First-principles data

HSE06 at r2SCAN's lattice gives the Al_Hf-N_O associate in monoclinic hafnium oxide (charge state +2, 3-fold coordinated O site, C1 symmetry) a mean separation of the defect's nitrogen atom from 2 neighbouring oxygen atoms of 1.423 Å.
RPBE at r2SCAN's lattice predicts that the N_O-V_In associate in IGZO (InGaZnO4) (P2/m, no. 10) (row-ordered Ga/Zn, charge state +4, C1 symmetry) (remark: the structure may be metastable in r2SCAN) has a mean separation of the defect's nitrogen atom from 2 neighbouring oxygen atoms of 1.244 Å.
PBEsol at r2SCAN's lattice predicts that N on O's site next to Si on Zr's site in monoclinic ZrO2 (P21/c) (charge +3, at a 3-fold site of O, C1 symmetry) has a mean separation of the defect's nitrogen atom from 2 neighbouring oxygen atoms of 1.422 Å and a mean separation of the defect's silicon atom from 3 neighbouring oxygen atoms of 1.755 Å.